Task: estimate the PET-OMAD-S (machine-learned potential) result for a neutral Cd monovacancy (VCd) (next to 3 S and 1 Se) in trigonal ordered CdS0.5Se0.5 in P3m1 (36-atom cell, μi = μi(pure element)).
Answer: formation energy 3.5 eV

Q: What does HSE06@PBE give for a (100) slab of orthorhombic ordered Ge0.5Si0.5O2 in Cmmm (6.1 Å slab)?
A: The computed smallest direct gap is 4.931 eV.

Q: What does PBEsol give for cubic Zn8SeS6O in F-43m?
A: The enthalpy of mixing ΔH_mix from the P-43m end members Zn4SeS3 and Zn4S3O is 22.39 meV/atom and the harmonic mean of the directional hole effective masses is 0.302 m0.

Q: What does PBEsol give for a (110) slab of fcc Ni (14.7 Å slab)?
A: The density of electronic states g(E) within roughly 0.2 eV on either side of the Fermi level is 1.744 states/eV per atom, the spin polarization P close to the Fermi level is -80.40 % and the largest on-site spin moment is 0.782 Bohr magnetons.

Task: estimate the PBE result for the (11-20) surface of MoPH in P-6m2 (6.1 Å film).
Answer: computed electronic band gap 0.0 eV

Q: What does optB86b-vdW give for substitutional Cd (CdIn) in cubic In in Fm-3m (1 out of 27)?
A: The density of electronic states g(E) within roughly 0.4 eV on either side of the Fermi level is 0.450 states/eV per atom.

Task: estimate the r2SCAN result for cubic PbCsCl3 in Pm-3m.
Answer: enthalpy of formation -1.8 eV per atom

Q: What does EAM (force field) give for trigonal Pd2NiCo3Fe3 in P31m?
A: The volume is 12 Å3/atom.